When trigonal GaN3Y2 (P3m1, No. 156) is calculated with GGA-PBEsol, the E_form is -1.12 eV/atom.
We ran r²SCAN on Cd2YNbO6 (Fm-3m) and found that its E_form is -2.13 eV/atom.
We ran PBE+D3(BJ) on orthorhombic AsB4N3 (Imm2, No. 44) and found that its E_form is -0.23 eV/atom.
When Sr2BiTaO6 (I4/m) is calculated with DFT-LDA, the E_form is -2.84 eV/atom.
When rhombohedral As3B2In3P2 (R3m, No. 160) is calculated with rSCAN (remark: doubtful: it includes the strain energy of another functional's geometry), the E_form is 0.03 eV/atom.
When a sheet of BiSbSe3 is calculated with GGA-PBE, the E_form is -0.32 eV/atom.
We ran PET-OMAD-S (machine-learned potential) on tetragonal BC2Sc2 (I4/mmm, No. 139) and found that its E_form is -0.63 eV/atom.
When orthorhombic K3Mn2Tl (Cmce, No. 64) is calculated with GGA-PBE, the E_form is 0.53 eV/atom.
When tetragonal Br2H2K2Zn (P4/mmm, No. 123) is calculated with PBE+D3 (remark: doubtful: it includes the strain energy of another functional's geometry), the E_form is -0.83 eV/atom.
We ran GGA-PBE on LiAgF2 (R-3m) (remark: doubtful: it includes the strain energy of another functional's geometry) and found that its E_form is -1.89 eV/atom.
When InAlN2 (P3m1) is calculated with GGA-PBEsol, the E_form is -0.66 eV/atom.
When cubic PtSiZr (F-43m, No. 216) is calculated with PET-MAD-S 1.6 (machine-learned potential), the E_form is -1.12 eV/atom.
When Pb2Ge5Si5 (Pm) is calculated with r2SCAN+rVV10 (remark: doubtful: it includes the strain energy of another functional's geometry), the E_form is 0.23 eV/atom.
When trigonal S5SeSn3 (P3m1, No. 156) is calculated with PBE+D3(BJ), the E_form is -0.50 eV/atom.
When trigonal AsIZn2 (P3m1, No. 156) is calculated with r2SCAN+D3(BJ) (remark: doubtful: it includes the strain energy of another functional's geometry), the E_form is -0.40 eV/atom.
Experimentally, Al2O4Zn (Fd-3m) has a formation enthalpy of -2071 kJ/mol (298 K). We ran SevenNet-l3i5 (machine-learned potential) on Al2O4Zn spinel and found that its E_form is -2.63 eV/atom.